Crystal  Space group  System  Functional  Remark  Energy of substitution [eV]
As2C2HfTa3  P3m1  Pb-for-As substitution (PbAs) (next to 3 Hf and 3 Ta), 1 of 8 replaced  HSE06  -  2.84
ordered Sc0.5In0.5N  R3m  C-for-N substitution (CN) (site 2 of 8), 1 of 24 replaced  LDA  doubtful: it includes the strain energy of another functional's geometry  4.85
laitakarite (Bi4Se3)  -  Au-for-Bi substitution (AuBi) (3-fold site), 1 of 16 replaced  LDA  doubtful: it includes the strain energy of another functional's geometry  1.66
Mo3Pt2Cu3  P-4m2  Ga substituting for Pt (next to 8 Cu and 4 Mo), 1 in 8  r2SCAN+SOC  doubtful: it includes the strain energy of another functional's geometry  0.69
Pb3S2Se3Sn2  R3m  Bi-for-S substitution (BiS) (next to 6 Pb), 1 of 8 replaced  r2SCAN+SOC  doubtful  1.92
As3BiS6  P21/m  Te-for-S substitution (TeS) (site 1 of 6), 1 of 24 replaced  rev-vdW-DF2  doubtful: it includes the strain energy of another functional's geometry  0.48
Ge4TaZr5  P4/m  Sb-for-Ge substitution (SbGe), 1 of 12 replaced  r2SCAN+SOC  doubtful: it includes the strain energy of another functional's geometry  0.65
AsGa6N2P3  P3m1  Te-for-As substitution (TeAs), 1 of 4 replaced  PET-OMat-S (machine-learned potential)  -  0.68
P2S4Zr5  R-3m  Se-for-P substitution (SeP), 1 of 6 replaced  rVV10  -  0.55
GaMg2Rh  P63/mmc  Al-for-Ga substitution (AlGa), 1 of 8 replaced  PET-MAD-S 1.6 (machine-learned potential)  -  -0.07
Sn3Ge2  Cm  In substituting for Ge (next to 3 Ge and 1 Sn), 1 in 12  r2SCAN  -  -0.16
Ga2Al5P7  R3m  Si substituting for P (site 5 of 7), 1 in 21  PET-OMat-S (machine-learned potential)  -  2.49